Calculated properties

r²SCAN predicts that the La-Pd-Au-Al compound La2Pd3AuAl4 (P-4m2) has a number of electrons in occupied 5d states per Au atom of 9.5, a barycentre of the filled part of the Au 5d band referenced to the Fermi energy of -5.44 eV, a number of electrons in occupied 3p states per Al atom of 2.1 and a barycentre of the filled part of the Al 3p band referenced to the Fermi energy of -2.66 eV.